First-principles data

Crystal & System & Theory & Result \\
\hline
second transition state in the aqueous cleavage of the Ti-N bond of Ti(OH)3-NHTi(OH)3 (a cluster model of the oxidised surface of a nitride of Ti) by HCl & 3 further explicit waters, etchant at 1 mol/L, its parts already together, a path on which the metal first binds the new group; at this point: Ti-N breaks & B3LYP-D4/C-PCM & r(Ti–N_leaving) 3.138 angstrom; magnitude of the imaginary vibrational frequency 67 cm^-1 \\
gas-phase ligand-exchange reaction TiI4 + SiH3N(CH3)2 → Ti(N(CH3)2)I3 + SiH3I & - & ωB97X-D3(BJ) & interatomic distance R(Ti-N) of the newly created bond in the first product 1.81 angstrom; MBO(Ti–N) for the new bond in the first product 1.28; Hirshfeld atomic charge of titanium in product 1 0.27 e; distance between the newly bonded Si and I atoms in the second product 2.42 angstrom; Si–I Mayer bond order in the second product (new bond) 1.14; q(Si) (Hirshfeld, second product) 0.28 e \\
intermediate in the aqueous cleavage of the Ti-N bond of Ti(OH)3-NH2 (a cluster model of the oxidised surface of a nitride of Ti) by HF & 3 further explicit waters, etchant at 1 mol/L, a path on which the metal first binds the new group; at this point: with the bond whole and a new group other than water on the metal & B3LYP-D4/C-PCM & r(Ti–N_leaving) 2.185 angstrom; internuclear separation R(Ti–F) of the new bond 1.870 angstrom; angle θ between the newly formed bond and the bond to the leaving group (LG) 85 ° \\
the transition state in the aqueous cleavage of the Ti-N bond of Ti(OH)3-NHTi(OH)3 (a cluster model of the oxidised surface of a nitride of Ti) by OH⁻ & 3 further explicit waters, etchant at 1 mol/L, hydrolysis; at this point: Ti-N breaks and H transfer & B3LYP-D4/C-PCM & r(Ti–N_leaving) 3.224 angstrom; magnitude of the imaginary vibrational frequency 81 cm^-1 \\
gaseous Ti(NMe2)(OH)2 & name: (dimethylamido)dihydroxotitanium & ωB97X-D3(BJ) & Ti–N distance 1.892 angstrom; center–ligand internuclear distance R(Ti–O) 1.818 angstrom; θ_N-Ti-O 116 °; O–Ti–O angle 128 ° \\
transition state of the gas-phase ligand exchange Ti(N(CH3)2)4 + Si2H6 → TiH(N(CH3)2)3 + CH3N(CH3)SiH2SiH3 & via the spin-singlet route & ωB97X-D3(BJ) & d(Ti–N) of the breaking bond 2.11 angstrom; Ti–N Mayer BO (bond being broken) 0.50; d(Si–H) of the breaking bond 1.61 angstrom; Si–H Mayer BO (bond being broken) 0.56; r_Ti–H (forming bond) 1.96 angstrom; Mayer bond index for the forming Ti-H bond 0.30 \\
first intermediate in the aqueous cleavage of the Ti-N bond of Ti(OH)3-NH2 (a cluster model of the oxidised surface of a nitride of Ti) by HF2⁻ & 3 further explicit waters, etchant at 1 mol/L, a path on which the metal first binds the new group; at this point: with the bond whole and a new group other than water on the metal & B3LYP-D4/C-PCM & r(Ti–N_leaving) 2.191 angstrom; internuclear separation R(Ti–F) of the new bond 1.904 angstrom; angle θ between the newly formed bond and the bond to the leaving group (LG) 150 ° \\
gas-phase protolysis Ti(N(CH3)2)4 + N2H4 → Ti(N(CH3)2)3(NH2NH) + HN(CH3)2 & - & ωB97X-D3(BJ) & length of the first reactant's titanium–nitrogen bond undergoing reaction 1.90 angstrom; Mayer bond order in reactant 1 of the Ti–N bond involved in the reaction 0.96; Hirshfeld atomic charge on titanium in reactant 1 0.51 e; R_H–N (reacting bond in reactant 2) 1.02 angstrom; H–N Mayer bond order in the second reactant (reacting bond) 0.99 \\
the second transition state in the aqueous cleavage of the Ti-N bond of Ti(OOH)(OH)2-NHTi(OH)3 (a cluster model of titanium nitride in peroxide) by H2O2 (keeping its O-O bond) & 3 further explicit waters, etchant at 1 mol/L, a path on which the metal first binds the new group; at this point: Ti-N breaks & B3LYP-D4/C-PCM & r(Ti–N_leaving) 3.036 angstrom; magnitude of the imaginary vibrational frequency 80 cm^-1 \\
gaseous Ti(NMe2)2(OH)2 & - & PBE0-D3(BJ) & d(Ti-N), centre to ligand 1.879 angstrom; shortest Ti-O bond in the coordination sphere of the central atom 1.818 angstrom; longest titanium-oxygen distance from centre to ligand 1.829 angstrom; IAO partial charge of the central Ti atom 1.44 e; net Bader charge on the Ti center 2.22 e \\
gas-phase reaction Ti(N(CH3)2)4 + cyclo[NHSiH2NHSiH2] → Ti(cyclo[NSiH2NHSiH2])(N(CH3)2)3 + HN(CH3)2 & second reactant: a molecular model of a silazane ring of two Si; surface modeled: silicon nitride & ωB97X-D3(BJ) & length of the first reactant's titanium–nitrogen bond undergoing reaction 1.90 angstrom; Mayer bond order in reactant 1 of the Ti–N bond involved in the reaction 0.96; Hirshfeld atomic charge on titanium in reactant 1 0.51 e \\
gaseous Ti(NEtMe)(OMe)3 & - & PBE0-D3(BJ) & d(Ti-N), centre to ligand 1.882 angstrom; shortest Ti-O bond in the coordination sphere of the central atom 1.790 angstrom; longest titanium-oxygen distance from centre to ligand 1.802 angstrom; IAO partial charge of the central Ti atom 1.45 e; net Bader charge on the Ti center 2.26 e \\
gaseous Ti(NMe2) & - & PBE0-D3(BJ) & d(Ti-N), centre to ligand 1.914 angstrom; IAO partial charge of the central Ti atom 0.41 e; net Bader charge on the Ti center 0.62 e \\
gaseous Ti(NEt2)2 & name: bis(diethylamido)titanium & ωB97X-D3(BJ) & center–ligand internuclear distance R(Ti–N) 1.922 angstrom; N–Ti–N angle 138 ° \\
the gas-phase ligand exchange Ti(N(CH3)2)4 + BH3 → TiH(N(CH3)2)3 + BH2N(CH3)2 & - & ωB97X-D3(BJ) & length of the first reactant's titanium–nitrogen bond undergoing reaction 1.90 angstrom; Mayer bond order in reactant 1 of the Ti–N bond involved in the reaction 0.96; Hirshfeld atomic charge on titanium in reactant 1 0.51 e; R_B–H (reacting bond in reactant 2) 1.20 angstrom; B–H Mayer bond order in the second reactant (reacting bond) 0.98; q_Hirshfeld(B) in reactant 2 0.18 e \\
product complex of the gas-phase silylation Ti(N(CH3)2)2Cl2 + SiH4 → Ti(N(CH3)2)(SiH3)Cl2 + HN(CH3)2 & multiplicity: singlet & ωB97X-D3(BJ) & d(Ti–N) for the bond broken by the reaction 2.32 angstrom; Ti-N Mayer bond order (bond broken by the reaction) 0.35; d(H–Si) for the bond broken by the reaction 3.03 angstrom; H-Si Mayer bond order (bond broken by the reaction) 0.00; Ti-Si bond distance (bond that forms during the reaction) 2.52 angstrom; Ti-Si Mayer bond order (bond formed by the reaction) 0.92 \\
the transition state of the gas-phase reaction Ti(N(CH3)2)4 + C6H5OH → Ti(OC6H5)(N(CH3)2)3 + HN(CH3)2 & singlet path; second reactant: a molecular model of a phenolic hydroxyl; surface modeled: an oxidised carbon mask, or a resist & ωB97X-D3(BJ) & d(Ti–N) of the breaking bond 2.07 angstrom; Ti–N Mayer BO (bond being broken) 0.65; d(H–O) of the breaking bond 1.11 angstrom; H–O Mayer BO (bond being broken) 0.63; r_Ti–O (forming bond) 2.48 angstrom; Mayer bond index for the forming Ti-O bond 0.29 \\
gaseous Ti(NH2)2⁺ & doublet, cation of: diamidotitanium & ωB97X-D3(BJ) & center–ligand internuclear distance R(Ti–N) 1.846 angstrom; N–Ti–N angle 120 ° \\
gaseous Ti(NCO)(OMe)3 & name: (isocyanato)trimethoxotitanium & ωB97X-D3(BJ) & Ti–N distance 1.933 angstrom; center–ligand internuclear distance R(Ti–O) 1.774 angstrom; θ_N-Ti-O 110 °; O–Ti–O angle 109 ° \\
the third intermediate in the aqueous cleavage of the Ti-N bond of Ti(OH)3-NHTi(OH)3 (a cluster model of the oxidised surface of a nitride of Ti) by H2O2 (keeping its O-O bond) & 3 further explicit waters, etchant at 1 mol/L, a path on which the metal first binds the new group; at this point: with the bond whole and a new group other than water on the metal & B3LYP-D4/C-PCM & r(Ti–N_leaving) 2.182 angstrom \\
gaseous Ti(NMe2)3 & name: tris(dimethylamido)titanium & ωB97X-D3(BJ) & center–ligand internuclear distance R(Ti–N) 1.915 angstrom; N–Ti–N angle 120 ° \\
the first intermediate in the aqueous cleavage of the Ti-N bond of Ti(OH)3-NH2 (a cluster model of the oxidised surface of a nitride of Ti) by H3PO4 & 3 further explicit waters, etchant at 1 mol/L, a path on which the metal first binds the new group; at this point: with the bond whole and a new group other than water on the metal & B3LYP-D4/C-PCM & r(Ti–N_leaving) 2.196 angstrom \\
gaseous Ti(NEtMe)2⁻ & doublet, anion of: bis(ethylmethylamido)titanium & ωB97X-D3(BJ) & center–ligand internuclear distance R(Ti–N) 1.963 angstrom; N–Ti–N angle 133 ° \\
transition state in the aqueous cleavage of the Ti-N bond of Ti(OOH)(OH)2-NHTi(OH)3 (a cluster model of titanium nitride in peroxide) by water & 3 further explicit waters, in pure water, hydrolysis; at this point: Ti-O forms, Ti-N breaks and H transfer & B3LYP-D4/C-PCM & r(Ti–N_leaving) 3.022 angstrom; magnitude of the imaginary vibrational frequency 89 cm^-1; length of the partially formed Ti-O bond 2.095 angstrom; forming bond–leaving group bond angle 87 ° \\